{"formula": "CdZnTe2", "sg": "Pmn2_1", "xc": "r²SCAN", "formation energy per atom [eV per atom]": -0.55}
{"formula": "rock-salt ZnO", "sg": "Fm-3m", "xc": "PBE", "formation energy per atom [eV per atom]": -1.29, "observed": "ZnO (zincite, P63mc): formation enthalpy -348.28 kJ/mol (298 K)"}
{"formula": "high quartz (SiO2)", "xc": "PBEsol", "remark": "doubtful: it includes the strain energy of another functional's geometry", "formation energy per atom [eV per atom]": -2.76, "observed": "SiO2 (alpha quartz, P3121): formation enthalpy -910.94 kJ/mol"}
{"formula": "Ge2Sc2Se5", "sg": "P-3m1", "case": "2D form, 1 layer", "xc": "r²SCAN+rVV10", "formation energy per atom [eV per atom]": -1.09}
{"formula": "pyrochlore La2Hf2O7", "xc": "r²SCAN", "formation energy per atom [eV per atom]": -3.85}
{"formula": "Al5AsSb4", "sg": "R3m", "xc": "PET-OMat-S (machine-learned potential)", "formation energy per atom [eV per atom]": -0.19}
{"formula": "TiO2(B)", "xc": "revPBE", "formation energy per atom [eV per atom]": -2.97, "observed": "TiO2 (rutile, P42/mnm): formation enthalpy -945 kJ/mol (298.15 K)"}
{"formula": "Sb2Se3", "sg": "Pnma", "case": "2D form, 1 layer", "xc": "SevenNet-l3i5+D3(BJ) (machine-learned potential)", "formation energy per atom [eV per atom]": -0.14}
{"formula": "PdNiGeSi", "sg": "Pmn2_1", "xc": "PBE+D2", "remark": "doubtful: it includes the strain energy of another functional's geometry", "formation energy per atom [eV per atom]": -0.43}
{"formula": "RuNiGe2", "sg": "P4/mmm", "xc": "PBEsol", "formation energy per atom [eV per atom]": -0.18}
{"formula": "HfZrCl8", "sg": "P2", "xc": "PET-OMat-S (machine-learned potential)", "remark": "doubtful: it includes the strain energy of another functional's geometry", "formation energy per atom [eV per atom]": -2.03}
{"formula": "GaPO4", "sg": "I-4", "xc": "PBEsol", "formation energy per atom [eV per atom]": -2.21, "observed": "GaPO4 (trigonal, P3121): formation enthalpy -1413 kJ/mol"}